Computed values

Calculations on the surface reaction AlH₂F_ads → AlHF_ads + H_ads on single-crystal Mo(110) with r2SCAN+rVV10//rev-vdW-DF2 (remark: this method puts whole depositions too far uphill) yield a reaction energy at infinite separation of the adsorbed species of -0.12 eV.
Calculations on the initial uptake of tricarbonyl(trimethylenemethane)ruthenium after the inhibitor trimethoxy(propyl)silane (100 Pa; a layer with a one-molecule gap in each cell wherever it stays) on NH₂/NH-terminated a-Si₃N₄ (4.3 and 4.3 nm⁻², respectively) versus OH-terminated a-SiO₂ (4.1 nm⁻²) (precursor partial pressure 10 Pa) with transition-state theory on ωB97M-V//r2SCAN+rVV10 (no better than guessing on published processes) (remark: r2SCAN+rVV10 missed its lab check on sticking probabilities; first steps on ideal surfaces, not a film's selectivity; one patch of a glass that a learned potential made; the limits are for a further step that takes 1 s or no time; the reference surface relaxed to a lower form; the slab has a lower form; this approach missed its lab check on selectivity) yield a lower limit of the base-10 logarithm of the rate of uptake on Si₃N₄ relative to that on SiO₂ at 150 °C of -6.0, a lower limit of the base-10 logarithm of the rate of uptake on Si₃N₄ relative to that on SiO₂ at 250 °C of -5.3, a lower limit of the base-10 logarithm of the rate of uptake on Si₃N₄ relative to that on SiO₂ at 350 °C of -5.0, an upper limit of log10 of the uptake rate on Si₃N₄ over that on SiO₂ at 150 °C of -4.7, an upper limit of log10 of the uptake rate on Si₃N₄ over that on SiO₂ at 250 °C of -2.6 and an upper limit of log10 of the uptake rate on Si₃N₄ over that on SiO₂ at 350 °C of 0.0.
With r2SCAN+rVV10, we obtain for the SnSe₂/SnSe₂ bilayer in AbC CbA registry with the top layer rotated in plane by 180° (compressive normal stress of 4 GPa across the layers, letters run bottom to top, capital letters denote anions) (remark: not checked against measurements) a relative enthalpy H_rel (reference: AbC AcB stacking) of 329.44 meV per unit cell and a spacing of the atomic planes bounding the van der Waals gap of 3.411 angstrom.
Calculations on the first transition state in the aqueous oxidation of the Si-Si bond of SiH2(OH)-SiH3 (a cluster model of silicon) by HO2⁻ (3 further explicit waters, etchant at 1 mol/L, multistep oxidation; at this point: Si-O forms) with ωB97M-V/SMD//B3LYP-D4 yield a Wiberg index of the scissile Si–Si bond to the leaving group of 0.94, a charge of the central Si in Knizia's intrinsic atomic orbital scheme of 0.88 e, an IAO charge on the leaving Si of 0.32 e and a Wiberg bond index of the forming Si–O bond of 0.19.
Calculations on the reaction WH2Cp2* + H* → WH2(Cp)* + CpH* on W(110) with RPBE//rev-vdW-DF2 (remark: this method puts whole depositions too far uphill) yield a reaction energy at infinite separation of the adsorbed species of -0.07 eV.
Calculations on C substituting for O together with added F near the amorphous SiO₂/amorphous InGaZnO₄ interface (structural model 2) (in the amorphous InGaZnO₄, 4.0 Å away from interface 1) with r2SCAN meta-GGA (remark: one site in one model; includes a wider rearrangement of the stack; an unsure charge correction; not checked against measurements) yield a binding energy of F relative to a free F atom (positive if bound), charge state +3 before and after binding of 7.13 eV, a binding energy Eb referenced to an isolated F atom, positive for a bound state, for the Fermi level at the valence band maximum of amorphous InGaZnO₄ of 3.52 eV, an Eb(F) at EF = midgap of a-InGaZnO₄ (vs. free F atom, Eb > 0 means bound) of 4.27 eV and a fluorine binding energy (positive when bound, relative to the free atom) for EF at the bottom of the conduction band of amorphous InGaZnO₄ of 5.03 eV.
Calculations on W at the Rh/SiO₂ coincidence phase boundary, (111) plane of Rh against the O-terminated (0001) plane of α-quartz SiO₂ (A = 0.81 nm² per solute, coincidence lattice of 13:4 surface meshes, azimuthal rotation 13.9°, SiO₂ strained by -1.5% and -1.5%) with RPBE (remark: the same calculation in r2SCAN missed its lab check; an idealized interface, with no sites tried inside the SiO2; the fracture surfaces are metastable; the bare oxygen-rich face may have a lower form) yield a Rice-Wang strengthening energy per solute atom (positive = strengthening, negative = embrittling), solute remaining on the Rh surface of 0.92 eV.
With PBE0-D3(BJ)//ωB97X-D3(BJ), we obtain for gaseous SiH2(SH) (name: dihydrido(sulfanyl)silicon) (remark: not checked against measurements) an IE_v of 8.25 eV, an adiabatic ionization energy (AIE) of 7.40 eV, an E(neutral) − E(anion) with both at the neutral equilibrium geometry of 0.87 eV, an adiabatic EA of 1.62 eV and a vertical detachment energy (VDE) of the anion of 2.24 eV.